Calculated properties

alpha-Al2O3 (R-3c), C on Al's site next to interstitial O, charge +2, spin 1/2, about C1 symmetry, nucleus: Al with 6 O at 1.85 to 1.99 Å, 1.86 Å from the atom with the most spin
functional: DD-PBE0 on HSE06 geometries
quadrupole coupling eQVzz/h of ²⁷Al: 2.76 MHz
net spin on the atom (in its Voronoi cell): -0.003 electrons